Simulation summary

crystal; symmetry; case; functional; remark; result
rutile SnO2; -; point defect Y_Sn, net spin 2 μB at charge +1 and 1 μB at charge 0; DD-r2SCAN + one-dimensional multiphonon theory with HSE06 coupling; "from an extrapolated curve; other routes probably dominate; such values missed their lab check badly, and real capture can be far faster"; electron trapping cross-section at 300 K, direct multiphonon mechanism, trap charge +1 before capture 2.9e-24 cm²
4H-SiC; P63mc, no. 186; P_C-Mg_Si associate, on the quasi-cubic site of C and the quasi-cubic site of Si, net spin 2 μB at charge +1 and 1 μB at charge 0; HISS + one-dimensional multiphonon theory with HSE06 coupling; "the spin is unsure; from an extrapolated curve; such values missed their lab check badly, and real capture can be far faster"; hole trapping cross-section at 300 K, direct multiphonon mechanism, trap charge 0 before capture 1e-14 cm²
monoclinic ZrO2; P21/c; interstitial N, net spin 1 μB at charge 0 and 0 μB at charge -1, in a metastable form at charge 0; DD-r2SCAN + one-dimensional multiphonon theory with HSE06 coupling; "one charge is never the lowest (negative U); depends on where the coupling is taken; such values missed their lab check badly, and real capture can be far faster"; electron trapping cross-section at 300 K, direct multiphonon mechanism, trap charge 0 before capture 5e-22 cm²
wurtzite GaN; -; V_Ga-Cd_Ga associate, net spin 3 μB at charge -1 and 2 μB at charge -2; DD-r2SCAN + one-dimensional multiphonon theory with HSE06 coupling; "the spin is unsure; the pair isn't bound at some charges; from an extrapolated curve; other routes probably dominate; such values missed their lab check badly, and real capture can be far faster"; hole trapping cross-section at 300 K, direct multiphonon mechanism, trap charge -2 before capture 4.3e-22 cm²
β-Ga2O3; C2/m; Ir on Ga's site, on the Ga site with 6 O neighbours at a mean 2.00 Å, net spin 1 μB at charge +1 and 0 μB at charge 0; r2SCAN + one-dimensional multiphonon theory with HSE06 coupling; "the host also self-traps holes; such values missed their lab check badly, and real capture can be far faster"; hole trapping cross-section at 300 K, direct multiphonon mechanism, trap charge 0 before capture 2.3e-18 cm²
anatase TiO2; I41/amd, no. 141; point defect Al_Ti, net spin 2 μB at charge +1 and 1 μB at charge 0; HISS + one-dimensional multiphonon theory with HSE06 coupling; "the same atoms are lower as another defect; the carrier changes its orbital on the way; from an extrapolated curve; other routes probably dominate; such values missed their lab check badly, and real capture can be far faster"; electron trapping cross-section at 300 K, direct multiphonon mechanism, trap charge +1 before capture 6.8e-21 cm²
m-HfO2; -; H_i-S_O associate, on the O site with 3 Hf neighbours at a mean 2.08 Å, net spin 1 μB at charge 0 and 0 μB at charge -1; DD-r2SCAN + one-dimensional multiphonon theory with HSE06 coupling; "one charge is never the lowest (negative U); the host also self-traps holes; from an extrapolated curve; other routes probably dominate; such values missed their lab check badly, and real capture can be far faster"; hole trapping cross-section at 300 K, direct multiphonon mechanism, trap charge -1 before capture 1.4e-22 cm²
β-Si3N4; -; V_N-B_Si associate, on the N site with 3 Si neighbours at a mean 1.73 Å, net spin 0 μB at charge +2 and 1 μB at charge +1; HISS + one-dimensional multiphonon theory with HSE06 coupling; "one charge is never the lowest (negative U); such values missed their lab check badly, and real capture can be far faster"; hole trapping cross-section at 300 K, direct multiphonon mechanism, trap charge +1 before capture 2.2e-20 cm²
diamond cubic Si; -; C_i-Te_Si associate, net spin 0 μB at charge +2 and 1 μB at charge +1; DD-r2SCAN + one-dimensional multiphonon theory with HSE06 coupling; "the carrier changes its orbital on the way; such values missed their lab check badly, and real capture can be far faster"; hole trapping cross-section at 300 K, direct multiphonon mechanism, trap charge +1 before capture 2.7e-20 cm²
monoclinic InGaZnO4; P2/m, no. 10; V_Ga-Al_Ga associate, with its cations ordered, net spin 1 μB at charge 0 and 0 μB at charge -1; r2SCAN + one-dimensional multiphonon theory with HSE06 coupling; "the spin is unsure; one charge is never the lowest (negative U); the carrier changes its orbital on the way; from an extrapolated curve; other routes probably dominate; such values missed their lab check badly, and real capture can be far faster"; hole trapping cross-section at 300 K, direct multiphonon mechanism, trap charge -1 before capture 1.6e-14 cm²